Calculated properties

When NaLuO2 (P63/mmc) is calculated with HSE06, the calculated bandgap energy is 5.3 eV.
When K2TiCl2I4 (C2/m) (on the lattice of K2HfCl2I4) is calculated with evGW@r²SCAN, the calculated bandgap energy is 4.0 eV.
We ran PBE0 on rhombohedral Ca2BN2Br (R-3m) and found that its calculated bandgap energy is 4.8 eV.
When triclinic GaAlTeSSe (P1) is calculated with r2SCAN, the calculated bandgap energy is 1.2 eV.
When Zr2Ti3MoC6 (P4/mmm) is calculated with HSE06, the calculated bandgap energy is 0.0 eV.
When trigonal Zr2PtAl3 (P3m1) is calculated with vdW-DF-cx, the calculated bandgap energy is 0.0 eV.
When monoclinic TiSn2S6 (C2/m) is calculated with HSE06+D3(BJ), the calculated bandgap energy is 1.0 eV.
We ran PBEsol+DMFT on 3R-NbSe2 (under biaxial strain of -1% in the (0001) plane) and found that its calculated bandgap energy is 0.0 eV. When unstrained NbSe2 (trigonal prismatic polymorph) is measured, the band gap is 0 eV (a metal, no gap).
We ran HSE06 on KHg2AlS4 (I222) (at 1.5 GPa) and found that its calculated bandgap energy is 2.5 eV.
When rhombohedral LiSc2TaO6 (R3) is calculated with DD-RSH-CAM+SOC, the calculated bandgap energy is 7.5 eV.
When monoclinic ScIn3Se4Te2 (Cm) is calculated with HSEsol+SOC, the calculated bandgap energy is 0.2 eV.
We ran HSE06 on orthorhombic ordered CuSn0.5Si0.5O3 (Pmm2) (remark: not the ground state) and found that its calculated bandgap energy is 2.7 eV.
We ran HSE06 on orthorhombic TiO2 (Pna21) (fixed GeO2 cell) and found that its calculated bandgap energy is 5.6 eV. Experiment gives unstrained TiO2 (phase not stated) a band gap of 3.2 eV (bulk).
We ran PBEsol+SOC on tetragonal PbAl2S4 (I422) and found that its calculated bandgap energy is 1.4 eV.
We ran r²SCAN+D3(BJ) on α-SnO (P4/nmm) (-3% uniaxial strain along [110], other dimensions held) and found that its calculated bandgap energy is 0.0 eV. In the lab, unstrained SnO (P4/nmm) shows a band gap of 0.7 eV (indirect, approximate).
We ran PBEsol on tetragonal Al4NP2As (P-4m2) and found that its calculated bandgap energy is 0.9 eV.
When cubic Au3NbTe4 (P-43m) is calculated with HSE06, the calculated bandgap energy is 1.5 eV.
When cubic Nb6ReAl (Pm-3) is calculated with r²SCAN+D3(BJ)+SOC, the calculated bandgap energy is 0.0 eV.
We ran HSE12+SOC on 9R-BaSiO3 (ε_biax = +2.4% in the (11-20) plane, all other strains zero) and found that its calculated bandgap energy is 5.3 eV.
When monoclinic Sr2Ca4TeSe5 (C2) is calculated with DD-r²SCANH, the calculated bandgap energy is 3.5 eV.
We ran HSE06 on monoclinic CsVTe2 (C2/c) and found that its calculated bandgap energy is 0.7 eV.
When orthorhombic Ag2ZnSiS4 (Pmn21) (under biaxial strain of +1% in the (001) plane) is calculated with B1WC, the calculated bandgap energy is 2.4 eV. As measured, unstrained Ag2ZnSiS4 (monoclinic, Pc) has a band gap of 3.28 eV (direct).
When Lu2Ni2Ga (Immm) is calculated with HISS, the calculated bandgap energy is 0.0 eV.
When RbCrF6 (R-3) (-2.4% biaxial strain in the (0001) plane) is calculated with PBEsol+DMFT, the calculated bandgap energy is 0.0 eV.